Simulation summary

DFT (r2SCAN) gives a Zn atom (bonded to 4 O at 1.91 to 2.03 Å) in amorphous In-Zn-O with In:Zn = 1:3 (defect-free, quenched sample 3) (remark: such values missed their lab check; a learned potential made the glass) a ⁶⁷Zn quadrupolar coupling constant C_Q of 15.4 MHz and an electric field gradient asymmetry parameter of 0.58. r²SCAN+rVV10 predicts that AlCl₃ adsorbed on the α-quartz SiO₂ (0001) surface (9.7 geminal silanols nm⁻²) (coverage 0.70 per nm², intact) has a shortest bond from adsorbate Al to surface O of 1.86 angstrom, a shortest H···Cl hydrogen-bond distance (surface O-H donor) of 2.20 angstrom and a largest-magnitude change in Al-Cl bond length on adsorption (signed) of 0.067 angstrom. HSE06-D3//r²SCAN+rVV10 predicts that the HBr adsorption complex on Si₀.₅Ge₀.₅(100)-(2x1) at an chlorine coverage of one atom per dimer atom (coverage 0.82 per nm², intact) (remark: not checked against measurements; one random arrangement of the alloy) has an energy of adsorption, negative when adsorption is favorable of -0.19 eV. scalar-relativistic CCSD(T) predicts that an isolated pair of neutral Cu and Hf atoms (lowest electronic state found, classical scattering by the repulsive part of the potential, by centre-of-mass energy) (remark: not checked against measurements; less sure, as one determinant describes the pair poorly) has a σ_MT(E = 100 eV) of 4.09 Å² and a σ_MT(E = 300 eV) of 2.67 Å². r²SCAN+rVV10 gives SiMe3(NHSiMe3) adsorbed on a free monolayer of MoS2 (coverage 0.72 per nm², intact) a surface deformation energy of 0.00 eV, an energy cost of distorting the adsorbate from its free geometry to its adsorbed geometry of 0.04 eV, an adsorbate-surface interaction energy relative to the deformed fragments of -0.55 eV and a nonlocal correlation contribution to the adsorption energy (dispersion) of -0.46 eV. DFT (r2SCAN) predicts that the H-decorated Ge dangling-bond defect (two Ge-Ge back bonds, one Ge-O back bond) close to the Ge(001)-Al₂O₃ interface (0.2 Å into the Ge from interface 2, the lower (001) face of Ge against Al2O3) (remark: one site in one model; shallow levels aren't counted; a lower structure may be missing) has a stable charge q for E_V ≤ E_F ≤ E_C of Ge of 0.00 e. r²SCAN with semicore states gives a Ga atom (bonded to 4 O at 1.85 to 1.90 Å) in amorphous In-Ga-O with In:Ga = 1:1 (defect-free, quenched sample 1) (remark: such values missed their lab check; a learned potential made the glass) a ⁷¹Ga C_Q of -16.7 MHz. DFT (r2SCAN) gives one added water molecule (whole or as two hydroxyls) in amorphous In-Ga-Zn oxide (In:Ga:Zn = 2:1:3) (charge 0, as two hydroxyls, with O bonded to Zn at 2.08 Å, In at 2.20 Å, In at 2.30 Å, and O bonded to Zn at 2.00 Å, Zn at 2.01 Å, Zn at 2.31 Å) (remark: a learned potential made the glass) a highest defect-mode frequency in the harmonic, fixed-host approximation of 3362 cm-1 and an average Bader charge of those O atoms of -1.29 e.